crystal & case & method & remark & result \\
\hline
the aqueous cleavage of the Si-Si bond of SiF3-SiH(SiH3)2 (a cluster model of silicon) by F⁻ & 3 further explicit waters, etchant at 1 mol/L, associative path & DLPNO-CCSD(T)/CBS//B3LYP-D4 plus ωB97M-V/SMD solvation & this method missed its lab check & Gibbs energy barrier at 25 °C (largest rise from the reactants or any minimum reached first) 61.1 kJ/mol; log10 of the Eyring rate per bond in s⁻¹ (25 °C, 1 mol/L of etchant) 2.1 \\
reaction Ru(Cp)* → Ru(cyclo[CCHCHCHCH])* + H* on Al/Ru-terminated RuAl(110) & - & rev-vdW-DF2 & this method puts whole depositions too far uphill; an adsorbate's ring lies on the surface, and has nearly left its metal & reaction energy (each species adsorbed separately) -0.08 eV \\
adsorbate-free GaN(10-10) & ordered monolayer of the carboxylic acid C12H25NO2 (R-COOH → RCOO* + H*, R = 11-aminoundecyl, H* on a surface anion), molecular coverage 3.04 nm⁻², 1 per periodic cell & rev-vdW-DF2 & not checked against measurements & reaction energy per molecule (from the uncoated surface and the gas, negative if favourable) -4.30 eV; reaction energy per area (from the uncoated surface and the gas, negative if favourable) -13.1 eV/nm² \\
monoclinic HfO2(001) on amorphous SiO2 & interstitial H (charge +1; 0.2 Å into the monoclinic HfO2 from the interface; nearest its centre are H at 0.0 Å, O at 1.0 Å and O at 1.9 Å) in a stack & PBEsol on HSE06 geometries & atoms' shifts narrowly missed their lab check; one small model of the interface & initial-state O 1s binding-energy shift caused by the defect (one atom 1.0 Å from the defect's centre) 1.42 eV; initial-state O 1s binding-energy shift caused by the defect (one atom 1.9 Å from the defect's centre) 0.54 eV; initial-state O 1s binding-energy shift caused by the defect (one atom 2.4 Å from the defect's centre) 0.29 eV; initial-state Hf 4f binding-energy shift caused by the defect (one atom 2.6 Å from the defect's centre) 0.67 eV; initial-state Hf 4f binding-energy shift caused by the defect (one atom 2.7 Å from the defect's centre) 0.72 eV; initial-state O 1s binding-energy shift caused by the defect (one atom 2.8 Å from the defect's centre) 0.32 eV \\